DFT results

transition-state theory on rev-vdW-DF2//r2SCAN+rVV10 gives H2 adsorbed on methylated amorphous SiO2 (a model of SiOCH), with 2.8 Si-CH3 and 1.4 OH per nm², carrying the product of O-H* + Ru(C6H6)(chd) → O-Ru(C6H6)(chd·H)* (slab cell with a surface area of 1.45 nm²) (remark: not checked against measurements; one patch of a glass that a learned potential made; the slab may have a lower form) a log10 of the rate constant of molecular desorption in s⁻¹ (250 °C) of 13.0, a log10 of the rate constant of molecular desorption in s⁻¹ (350 °C) of 13.0 and a log10 of the rate constant of molecular desorption in s⁻¹ (450 °C) of 12.9.